Computed values

MACE-MPA-0 (machine-learned potential) gives Pd<sub>9</sub>Sn<sub>2</sub>Pb (P-3m1, trigonal) an E<sub>form</sub> of -0.44 eV per atom. HSE06+D3 gives ordered Al<sub>0.5</sub>Ga<sub>0.5</sub>SF (Pm, monoclinic) a computed E<sub>gap</sub> of 5.00 eV. PBEsol predicts that the point defect In<sub>Ag</sub> (site 4 of 5) in Ag<sub>5</sub>Al<sub>3</sub> (R3m, rhombohedral) (on 1 of 20 sublattice sites) has a D(E) averaged from about 0.4 eV below to about 0.4 eV above E<sub>F</sub> of 0.286 states/eV per atom. SOGGA gives BaNi3Ga2 (P-1) (remark: doubtful: it includes the strain energy of another functional's geometry) an E<sub>form</sub> of -0.30 eV per atom. HSE06 gives the (10-11) surface of Ni2AuIn4 (R-3m) (7.2 Å film) a D(E) averaged from about 0.2 eV below to about 0.2 eV above E<sub>F</sub> of 0.414 states/eV per atom. r2SCAN gives a neutral N interstitial in MgTi4N5 (Immm) (50-atom cell) a D(E) averaged from about 0.4 eV below to about 0.4 eV above E<sub>F</sub> of 0.289 states/eV per atom. PBEsol gives CuAu<sub>2</sub>Sn<sub>4</sub> (P-1, triclinic) a D(E) averaged from about 0.4 eV below to about 0.4 eV above E<sub>F</sub> of 0.361 states/eV per atom. HISS gives PbBiO<sub>2</sub>F (P2<sub>1</sub>/m, monoclinic) (remark: doubtful) a directionally averaged hole effective mass (harmonic mean) of 1.699 m₀.